With DFT-HSE06, we obtain for Hf6MnN2V [Amm2] a density of states within about 0.4 eV of the Fermi level of 0.429 states/eV per atom, a spin polarisation near the Fermi level of -6.03 % and a largest spin moment on one atom of 4.227 μB. Calculations on Ba2PdSn6(10-10) surface [P-3m1] (5.9 Å thick film) with HSE12s yield a work function of 3.22 eV. With MACE-MPA-0+D3(BJ) (machine-learned potential), we obtain for Al3As2Sb(10-10) surface [P6_3mc] (7.1 Å thick film) a surface energy of 0.73 J/m2. Calculations on N substituting for O (4-fold site) in Ba2LaSbO6 [C2/m] (1 in 24) with DD-RSH-CAM yield a calculated gap between filled and empty levels of 3.993 eV, a net spin moment of the cell of 1 μB and a largest spin moment on one atom of 0.743 μB.